slab model of the antipolar orthorhombic Pbca ZrO2 (010) surface (free-standing, 6 cation layers), planes indexed in a 10.1 Å × 5.3 Å × 5.1 Å cell, no surface passivation, after in-plane cell relaxation, using pre-relaxation areas / one-shot HSE06 on r2SCAN+rVV10 orbitals and geometries (remark: not checked against measurements) / surface energy (mean of both faces) 1.5 J/m2 / energy relative to the bulk monoclinic (P21/c) phase 456.6 meV per cation / energy of the crystal that it was cut from relative to the bulk monoclinic (P21/c) phase 54.5 meV per cation
a free-standing (101) film of 8 cation layers cut from polar orthorhombic (Pca21) HfO2, polar axis c, with 1 × (Cl⁻ added on the positive face and H⁺ added on the negative face) per 36 Å² cell / r2SCAN on r2SCAN+rVV10 geometries (remark: not checked against measurements) / surface energy (mean of both faces, relative to the crystal and free HCl at 0 K) 1.3 J/m2 / energy relative to the bulk monoclinic (P21/c) phase and free HCl at 0 K 417.4 meV per cation / energy of the crystal that it was cut from relative to the bulk monoclinic (P21/c) phase 61.7 meV per cation / energy change from the bare film (per pair of charges put on the faces, taking up HCl, negative if favorable) -3.841 eV
a free-standing (101) film of 5 cation layers cut from tetragonal (P42/nmc) Hf0.5Zr0.5O2, indexed on a 3.6 × 3.6 × 5.2 Å cell, Hf and Zr in alternate planes, at +1.5% biaxial strain, bare / PBEsol on r2SCAN+rVV10 geometries (remark: not checked against measurements; it may have no barrier to the lower form; only metastable) / surface energy (mean of both faces, relative to the equally strained crystal) 1.3 J/m2 / energy relative to the bulk monoclinic (P21/c) phase without strain 485.4 meV per cation / vacuum level at the polarization's positive face minus that at its negative face -0.06 eV